ZrN (zirconium mononitride) [I4/mmm, No. 139], +1.6% biaxial strain in the (001) plane
functional: r²SCAN
near-Fermi-level density of states (DOS, window half-width ≈ 0.4 eV): 0.318 states/eV per atom

BaMgAgGe2 [I-4m2], In substituting for Ge, 1 in 18
functional: GAM
remark: doubtful: it includes the strain energy of another functional's geometry
substitutional energy: 0.3 eV